According to rev-vdW-DF2, Al1 In6 N6 Sb1 (R3m, No. 160) has a density of states within about 0.4 eV of the Fermi energy of 0.143 states/eV per atom. At the AM05 level, ordered TiSi0.5Ge0.5 (Pm, No. 6) shows a density of states within about 0.4 eV of the Fermi energy of 0.495 states/eV per atom. At the WC level, Nb4 Si4 Ta1 Ti1 (P4/m, No. 83) shows a density of states within about 0.4 eV of the Fermi energy of 0.521 states/eV per atom. According to r2SCAN meta-GGA, Au6 In3 Nb2 Ta1 (Cmmm, No. 65) has a density of states within about 0.4 eV of the Fermi energy of 0.423 states/eV per atom.